Relaxed structures from a DFT study of randomly placed V atoms on W sites in W (Im-3m); 25.0 per 100 lattice sites

They can include metastable forms, forms that only their symmetry keeps from distorting, and reference structures, such as a clean host or a free molecule. Many lattices were held, and may come from another functional. Learned potentials proposed many of the starting structures, and made any amorphous part.

A periodic cell (50 V and 150 W atoms), relaxed in PBEsol with the lattice free:
200
Lattice="-3.1122 -6.202 -12.3986 3.103 -12.4062 6.2028 -13.9656 -1.5562 4.6425" pbc="T T T"
V -4.658 -7.751 -10.842
W -6.204 -9.271 -9.301
V -3.106 -9.278 -9.295
W -6.211 -6.215 -9.292
W -3.107 -6.239 -9.276
W -17.069 -7.766 -7.751
W -13.988 -7.755 -7.756
V -10.874 -7.746 -7.759
W -1.545 -13.957 -7.744
W -7.763 -10.842 -7.734
W -4.664 -10.832 -7.738
W -1.56 -10.837 -7.741
W -4.649 -7.75 -7.721
W -7.755 -7.744 -7.734
V -1.561 -7.748 -7.748
W -4.663 -4.657 -7.698
W -6.214 -15.501 -6.178
W -3.125 -15.514 -6.194
W -12.422 -12.428 -6.191
W -9.328 -12.43 -6.166
W -6.213 -12.417 -6.173
W -3.107 -12.408 -6.172
V -15.542 -9.311 -6.186
W -12.427 -9.295 -6.197
W -9.319 -9.289 -6.197
V -6.2 -9.291 -6.184
W -3.114 -9.271 -6.193
W -12.418 -6.203 -6.196
W -9.321 -6.196 -6.2
V -6.182 -6.198 -6.183
V -3.121 -6.204 -6.176
W -13.957 -13.972 -4.654
W -7.73 -7.747 -4.664
V -4.646 -7.741 -4.662
W -1.568 -7.74 -4.651
V -4.654 -4.664 -4.671
W -1.571 -4.669 -4.673
W -7.732 -4.638 -4.663
W -4.675 -17.06 -4.642
W -1.561 -17.072 -4.633
W -7.78 -17.047 -4.631
V -10.857 -13.97 -4.638
V -7.779 -13.962 -4.616
V -4.667 -13.953 -4.621
W -1.569 -13.942 -4.64
W -10.869 -10.869 -4.626
W -7.759 -10.872 -4.637
W -4.654 -10.865 -4.626
W -1.546 -10.855 -4.625
W -13.989 -10.829 -4.641
W -13.977 -7.774 -4.624
W -10.888 -7.749 -4.628
W -9.322 -18.618 -3.103
W -6.229 -18.628 -3.092
W -12.407 -15.507 -3.112
V -9.313 -15.481 -3.099
W -6.224 -15.466 -3.087
W -3.126 -15.479 -3.072
W -0.016 -15.506 -3.063
W -12.411 -12.42 -3.099
V -9.302 -12.439 -3.104
W -6.195 -12.441 -3.084
V -3.121 -12.404 -3.065
W -0.027 -12.388 -3.085
V -12.421 -9.292 -3.094
W -9.327 -9.3 -3.093
W -6.179 -9.308 -3.114
W -3.098 -9.322 -3.085
W -15.526 -6.22 -3.081
V -12.406 -6.205 -3.079
W -9.341 -6.192 -3.095
W -6.173 -6.189 -3.141
V -3.115 -6.207 -3.135
V -6.212 -3.104 -3.126
W -3.131 -3.119 -3.143
W -13.959 -17.06 -1.555
W -10.856 -17.051 -1.565
W -7.782 -17.03 -1.553
V -13.97 -13.955 -1.552
W -10.833 -13.966 -1.569
V -7.767 -13.959 -1.566
W -10.863 -10.852 -1.57
W -7.75 -10.881 -1.565
W -13.97 -10.843 -1.555
W -13.947 -7.76 -1.572
W -7.764 -7.753 -1.562
W -4.631 -7.768 -1.571
W -1.548 -7.776 -1.573
V -10.889 -7.739 -1.556
W -13.931 -4.667 -1.553
V -10.892 -4.655 -1.553
W -1.559 -4.654 -1.575
W -7.771 -4.626 -1.563
W -4.659 -4.641 -1.586
W -1.548 -1.543 -1.569
W -4.648 -17.044 -1.531
V -4.648 -13.936 -1.548
W -1.594 -13.942 -1.52
V -4.624 -10.884 -1.539
V -1.579 -10.854 -1.547
W -12.415 -18.621 0.003
W -12.412 -15.5 -0.005
V -9.306 -15.504 -0.005
W -6.209 -15.488 -0.014
V -3.1 -15.51 0.012
V -0.027 -15.525 0.012
W -12.426 -12.408 -0.001
W -9.303 -12.427 -0.019
W -6.174 -12.417 -0.015
V -3.122 -12.398 -0.026
W -0.023 -12.402 0.001
W -12.406 -9.288 -0.004
W -9.335 -9.291 -0.001
W -6.175 -9.335 -0.014
V -3.108 -9.342 -0.018
W -0.004 -9.322 -0.029
V -12.396 -6.206 -0.038
W -9.36 -6.2 -0.029
W -6.211 -6.203 -0.013
W -3.101 -6.208 -0.025
W 0.009 -6.216 -0.02
V -9.328 -3.092 -0.019
W -6.236 -3.07 -0.014
W -3.106 -3.075 0.004
W 0.002 -3.082 0.013
W -7.771 -13.977 1.538
W -4.632 -13.962 1.538
W -1.584 -13.983 1.525
W 1.557 -13.95 1.543
W -7.758 -10.861 1.548
V -4.643 -10.87 1.525
W -1.58 -10.865 1.52
W -13.949 -7.768 1.53
V -10.877 -7.764 1.534
W -7.785 -7.769 1.539
W -4.645 -7.782 1.533
W -1.558 -7.775 1.531
W -13.954 -4.658 1.504
W -10.881 -4.648 1.492
W -7.786 -4.628 1.523
W -4.667 -4.626 1.545
V -7.766 -1.55 1.539
V -4.663 -1.542 1.547
W -10.843 -17.055 1.564
W -7.789 -17.042 1.569
W -10.846 -13.98 1.554
V -13.965 -10.854 1.551
W -10.872 -10.835 1.558
W -1.541 -4.625 1.554
W -12.411 -15.522 3.12
V -9.306 -15.527 3.115
W -6.213 -15.508 3.123
W -12.422 -12.397 3.099
W -9.31 -12.418 3.116
W -6.197 -12.423 3.105
W -3.12 -12.417 3.09
W -0.008 -12.395 3.084
V -12.402 -9.314 3.076
V -9.331 -9.311 3.1
W -6.214 -9.328 3.091
W -3.109 -9.337 3.088
W -0.002 -9.337 3.092
W -12.404 -6.22 3.062
W -9.335 -6.221 3.077
W -6.217 -6.207 3.093
W -3.105 -6.2 3.096
W 0 -6.196 3.103
W -12.431 -3.084 3.066
W -9.31 -3.078 3.073
W -6.221 -3.065 3.091
W -1.579 -13.953 4.639
W 1.563 -10.874 4.636
W -10.859 -7.787 4.624
W -10.874 -4.639 4.643
W -7.765 -4.645 4.644
W -10.85 -13.965 4.675
W -7.773 -13.993 4.668
V -4.664 -13.972 4.657
W -10.853 -10.856 4.652
W -7.785 -10.859 4.666
W -4.654 -10.872 4.656
V -1.561 -10.867 4.655
W -7.782 -7.783 4.653
W -4.659 -7.765 4.667
W -1.552 -7.775 4.659
V -9.31 -15.513 6.18
V -12.398 -12.423 6.194
V -9.331 -12.424 6.212
W -6.216 -12.44 6.202
W -3.118 -12.424 6.205
W -0.015 -12.42 6.209
W -12.402 -9.336 6.18
V -9.309 -9.321 6.197
W -6.23 -9.299 6.24
W -12.419 -6.19 6.2
V -10.856 -13.952 7.725
W -7.784 -13.96 7.723
W -10.84 -10.894 7.729
W -7.778 -10.859 7.751
V -9.318 -12.42 9.28

A periodic cell (50 V and 150 W atoms), relaxed in PBEsol with the lattice free:
200
Lattice="-0.0052 -6.2091 -12.4028 -12.4044 -6.2076 3.0947 -6.2009 12.408 -6.199" pbc="T T T"
V -7.743 4.62 -17.044
W -12.409 0.01 -15.507
W -9.317 0.036 -15.524
W -12.405 3.079 -15.511
W -9.297 3.083 -15.51
W -6.216 3.114 -15.521
W -6.208 6.167 -15.482
V -13.988 -1.55 -13.959
W -10.875 -1.531 -13.962
W -7.753 -1.524 -13.953
W -4.655 -1.55 -13.963
V -10.862 1.563 -13.954
W -7.762 1.563 -13.957
W -4.666 1.559 -13.967
V -4.663 4.653 -13.968
W -17.054 -1.573 -13.949
W -17.053 1.528 -13.945
W -13.953 1.534 -13.943
W -10.85 4.618 -13.925
V -7.755 4.644 -13.941
V -15.526 -3.095 -12.418
W -12.447 -3.105 -12.413
W -9.311 -3.097 -12.399
W -6.191 -3.081 -12.392
W -3.099 -3.089 -12.391
V -15.512 -0.027 -12.408
W -12.414 0.02 -12.415
W -9.325 0.03 -12.398
V -6.203 0.003 -12.394
W -3.118 -0.021 -12.392
W -15.501 3.098 -12.396
V -12.385 3.089 -12.385
W -9.327 3.106 -12.373
W -6.219 3.123 -12.415
W -9.286 6.179 -12.372
W -6.219 6.197 -12.388
W -13.963 -7.765 -10.878
W -10.862 -7.765 -10.863
V -7.748 -7.779 -10.866
W -4.659 -7.801 -10.859
W -13.971 -4.659 -10.874
W -10.888 -4.662 -10.855
W -13.983 -1.554 -10.882
W -7.736 -1.518 -10.85
V -4.658 -1.541 -10.852
W -4.678 1.525 -10.856
W -13.941 1.563 -10.865
V -10.869 1.585 -10.852
V -7.771 4.66 -10.852
W -4.671 4.671 -10.862
W -7.754 -4.669 -10.847
W -4.646 -4.662 -10.841
W -1.545 -4.67 -10.842
V -1.554 -1.552 -10.834
W -10.877 -1.545 -10.847
W -17.068 1.534 -10.846
W -7.762 1.566 -10.849
W -13.934 4.647 -10.844
V -10.849 4.613 -10.843
V -7.739 7.765 -10.848
W -12.403 -9.315 -9.3
W -9.31 -9.314 -9.32
W -12.424 -6.209 -9.295
W -9.301 -6.221 -9.291
W -6.211 -6.227 -9.297
W -3.087 -6.244 -9.293
W -15.516 -3.104 -9.33
V -12.415 -3.108 -9.306
W -9.318 -3.105 -9.288
W -6.199 -3.087 -9.298
W -3.096 -3.077 -9.294
W -15.526 0.004 -9.323
W -12.395 0.019 -9.312
W -9.32 0.032 -9.304
V -6.198 -0.005 -9.307
W -3.091 -0.028 -9.308
W -15.506 3.109 -9.291
V -12.388 3.099 -9.32
V -9.321 3.103 -9.322
W -6.218 3.109 -9.31
W -3.112 3.099 -9.295
W -12.397 6.187 -9.309
W -9.291 6.196 -9.322
W -6.2 6.243 -9.309
V -6.189 9.299 -9.295
W -13.947 -4.67 -7.754
W -13.954 -1.559 -7.768
W -10.861 -1.566 -7.754
W -13.96 1.573 -7.77
V -10.86 1.569 -7.783
W -7.749 1.55 -7.768
W -10.857 4.64 -7.799
V -13.959 4.655 -7.757
W -7.752 4.669 -7.774
V -4.67 7.774 -7.75
W -7.752 -7.772 -7.737
W -10.869 -7.743 -7.728
W -10.856 -4.665 -7.718
W -7.767 -4.662 -7.715
W -4.632 -4.661 -7.732
W -1.565 -4.652 -7.72
V -1.55 -1.555 -7.743
W -7.75 -1.541 -7.742
W -4.649 -1.549 -7.746
W -4.659 1.53 -7.748
V -17.083 1.565 -7.745
W -17.057 4.647 -7.727
W -4.656 4.693 -7.726
V -10.843 7.75 -7.746
W -7.712 7.764 -7.748
W -12.428 -9.284 -6.193
V -12.404 -6.214 -6.192
V -9.311 -6.192 -6.177
W -6.208 -6.225 -6.175
W -12.393 -3.13 -6.188
V -9.304 -3.134 -6.187
W -6.208 -3.113 -6.188
V -3.08 -3.1 -6.19
W -0.027 -3.095 -6.166
W -15.527 0.02 -6.2
W -12.401 0.005 -6.216
W -9.31 -0.007 -6.217
V -6.198 -0.004 -6.212
W -3.083 -0.033 -6.196
W -15.543 3.111 -6.206
W -12.414 3.106 -6.243
W -9.311 3.094 -6.237
W -6.188 3.118 -6.2
W -3.089 3.125 -6.174
V -15.509 6.199 -6.202
W -12.397 6.216 -6.23
W -9.3 6.236 -6.214
V -6.186 6.23 -6.202
W -9.285 9.272 -6.185
V -6.191 9.296 -6.207
W -10.87 -7.733 -4.66
V -10.841 -4.667 -4.655
V -7.766 -4.666 -4.66
W -10.856 -1.59 -4.65
W -7.751 -1.575 -4.661
W -4.631 -1.572 -4.666
W -13.99 1.546 -4.65
W -10.87 1.549 -4.662
W -7.742 1.54 -4.666
W -4.638 1.548 -4.651
V -17.059 4.642 -4.66
W -13.98 4.667 -4.68
W -10.861 4.67 -4.669
W -7.743 4.687 -4.678
V -4.636 4.663 -4.663
W -13.951 7.758 -4.678
V -10.853 7.76 -4.667
V -7.745 7.771 -4.67
W -4.67 7.752 -4.688
W -13.933 -4.672 -4.649
W -4.633 -4.669 -4.646
W -13.961 -1.554 -4.629
V -1.537 -1.58 -4.65
W -12.409 -6.209 -3.116
W -9.291 -6.202 -3.112
V -12.4 -3.116 -3.099
W -9.3 -3.129 -3.122
W -6.206 -3.131 -3.086
W -3.067 -3.125 -3.116
V -15.53 -0.007 -3.099
W -12.434 -0.027 -3.083
W -9.296 -0.024 -3.095
W -6.198 -0.03 -3.107
W -3.075 -0.023 -3.103
W -15.538 3.102 -3.109
W -12.435 3.115 -3.102
W -9.302 3.106 -3.109
W -6.179 3.115 -3.117
V -3.097 3.112 -3.116
W -18.586 6.172 -3.109
W -15.513 6.193 -3.117
W -6.198 6.216 -3.134
W -3.102 6.189 -3.14
W -10.845 -4.663 -1.551
W -7.739 -4.664 -1.55
W -13.942 -4.649 -1.552
V -13.963 -1.56 -1.55
W -10.869 -1.569 -1.555
W -13.986 1.542 -1.554
W -4.628 1.545 -1.553
W -1.542 1.553 -1.553
V -7.745 -1.578 -1.539
W -4.654 -1.602 -1.541
W -1.508 -1.589 -1.544
W -10.871 1.536 -1.543
W -7.743 1.542 -1.55
W -12.378 -6.229 0.008
W -12.41 -3.102 -0.013
W -9.285 -3.108 0.002
V -6.197 -3.116 -0.003
V -12.425 -0.012 -0.011
W -9.3 -0.027 0
W -6.212 -0.04 -0.002
W -3.078 -0.031 0.01
V -10.842 -4.672 1.541

A periodic cell (50 V and 150 W atoms), relaxed in PBEsol with the lattice free:
200
Lattice="-0.0005 12.3973 6.2015 -0.0093 6.1927 -12.3911 -15.5285 0.0052 -0.009" pbc="T T T"
V -0.03 6.19 -12.384
W -10.87 7.739 -10.861
W -7.767 7.744 -10.879
V -4.648 7.753 -10.867
W -14.012 7.727 -10.831
W -1.583 7.742 -10.831
W -12.435 6.182 -9.294
W -9.345 6.157 -9.306
W -6.206 6.2 -9.316
W -3.087 6.214 -9.292
V -0.02 6.204 -9.281
W -12.448 9.292 -9.277
W -9.333 9.299 -9.3
W -6.175 9.293 -9.327
V -3.112 9.3 -9.314
W -0.035 9.28 -9.259
W -12.446 12.387 -9.274
W -9.328 12.387 -9.29
W -13.988 4.647 -7.766
V -10.88 4.617 -7.759
W -7.796 4.616 -7.759
W -4.651 4.635 -7.752
V -1.546 4.648 -7.761
V -14.003 7.743 -7.751
W -7.77 7.74 -7.755
V -1.542 7.75 -7.752
W -4.634 7.755 -7.772
W -7.762 10.849 -7.751
W -4.628 10.851 -7.769
W -1.558 10.855 -7.755
W -4.621 13.964 -7.76
V -1.561 13.957 -7.773
W -10.892 7.739 -7.749
W -13.997 10.851 -7.734
V -10.888 10.852 -7.739
W -14.01 13.943 -7.741
W -10.892 13.932 -7.732
W -7.753 13.96 -7.747
W -12.425 6.19 -6.216
W -9.345 6.163 -6.197
W -6.218 6.186 -6.198
W -3.084 6.195 -6.215
W -0.012 6.218 -6.233
V -15.531 9.302 -6.215
W -12.446 9.318 -6.21
W -9.339 9.311 -6.193
W -6.196 9.31 -6.189
W -3.083 9.302 -6.208
W -15.528 12.419 -6.209
V -12.435 12.405 -6.182
W -9.345 12.391 -6.187
W -6.187 12.4 -6.183
W -3.107 12.412 -6.201
W -12.443 15.483 -6.171
W -9.332 15.508 -6.183
W -6.201 15.502 -6.213
W -3.099 15.502 -6.229
W -0.023 15.494 -6.207
W -12.441 18.581 -6.187
V -10.881 4.628 -4.662
W -13.984 4.656 -4.666
W -1.542 4.651 -4.656
W -13.997 7.754 -4.67
V -4.65 13.947 -4.651
W -7.783 17.033 -4.659
W -4.653 17.044 -4.669
W -7.778 4.604 -4.641
W -4.663 4.617 -4.637
W -10.876 7.748 -4.643
W -7.785 7.746 -4.641
W -4.648 7.752 -4.648
W -1.528 7.755 -4.647
W -7.776 10.849 -4.63
W -13.978 10.884 -4.645
W -10.887 10.874 -4.637
V -4.646 10.857 -4.643
W -1.544 10.853 -4.644
V -13.972 13.944 -4.629
W -10.893 13.939 -4.612
W -7.781 13.946 -4.634
W -1.551 13.95 -4.64
W -14.004 17.044 -4.638
V -10.878 17.031 -4.629
W -1.541 17.061 -4.643
W -12.408 3.107 -3.12
W -9.321 3.082 -3.107
V -6.211 3.062 -3.097
W -3.133 3.07 -3.082
W -0.016 3.103 -3.093
W -12.425 6.187 -3.11
W -9.336 6.18 -3.099
W -6.21 6.174 -3.086
W -3.088 6.205 -3.073
V -0.017 6.206 -3.09
W -15.526 9.306 -3.092
W -12.432 9.335 -3.093
V -9.326 9.317 -3.1
W -6.211 9.306 -3.087
W -3.096 9.302 -3.086
W -15.497 12.426 -3.07
V -12.431 12.42 -3.095
V -9.34 12.405 -3.083
W -6.21 12.396 -3.112
W -3.115 12.402 -3.099
W -15.532 15.487 -3.083
W -12.415 15.473 -3.09
V -9.353 15.479 -3.093
W -6.222 15.477 -3.106
W -3.094 15.487 -3.091
V -4.672 1.545 -1.558
W -10.848 1.57 -1.563
V -7.745 1.551 -1.573
V -10.867 4.638 -1.564
W -7.768 4.596 -1.554
W -13.993 4.666 -1.565
W -14.006 7.754 -1.564
W -10.869 7.755 -1.566
W -10.868 10.894 -1.574
V -13.971 13.936 -1.561
V -10.875 13.944 -1.559
W -13.992 1.548 -1.548
W -1.585 1.532 -1.529
W -4.649 4.615 -1.527
W -1.579 4.664 -1.533
W -4.641 7.747 -1.52
V -1.558 7.743 -1.532
W -7.76 7.758 -1.549
W -4.663 10.839 -1.521
V -13.984 10.885 -1.549
W -7.778 10.858 -1.546
W -1.537 10.866 -1.525
W -7.815 13.93 -1.543
W -4.655 13.937 -1.541
V -1.544 13.939 -1.536
W -3.116 0.011 -0.022
W -12.427 3.111 -0.012
V -9.315 3.094 -0.023
W -6.181 3.073 -0.017
V -3.13 3.1 0.025
W -0.036 3.096 0.018
W -12.431 6.2 -0.012
W -9.321 6.177 -0.019
W -6.179 6.193 0.01
V -3.104 6.194 0.028
W -0.057 6.218 0.02
W -12.444 9.321 -0.02
W -9.311 9.323 -0.02
V -6.199 9.307 0.011
W -3.099 9.276 0.036
W -0.025 9.295 0.013
W -12.427 12.422 -0.043
V -9.328 12.421 -0.012
W -6.219 12.398 0.028
W -3.114 12.392 0.027
V -0.004 12.398 -0.008
W -12.402 15.486 -0.023
W -9.36 15.46 -0.001
W -6.226 15.46 0.028
W -3.097 15.478 0
W -0.014 15.474 -0.027
W -10.871 4.64 1.534
W -7.754 4.631 1.526
V -4.621 4.636 1.542
W -10.875 7.763 1.543
W -7.745 7.762 1.539
W -14.01 10.858 1.528
W -10.862 10.891 1.53
W -7.744 10.874 1.545
W -13.981 13.945 1.514
W -1.565 13.923 1.542
V -10.86 13.952 1.523
W -14.013 4.663 1.561
W -1.605 4.669 1.571
V -1.567 7.744 1.586
W -14.02 7.753 1.567
W -4.616 7.756 1.557
V -4.657 10.846 1.57
W -1.567 10.824 1.586
V -7.77 13.943 1.562
V -4.681 13.933 1.577
W -6.167 6.193 3.076
V -3.08 6.211 3.082
V -0.043 6.22 3.108
W -12.446 9.314 3.091
W -9.304 9.32 3.101
W -6.176 9.333 3.089
V -3.083 9.295 3.108
V -0.041 9.281 3.117
W -12.421 12.416 3.082
W -9.292 12.427 3.08
W -6.201 12.421 3.106
W -3.142 12.37 3.116
W -0.025 12.376 3.118
W -14.014 10.852 4.646
V -7.74 10.871 4.638
V -4.651 10.859 4.627
V -1.569 10.835 4.65
W -10.86 10.857 4.653
W -9.304 12.399 6.176
W -6.198 12.408 6.159
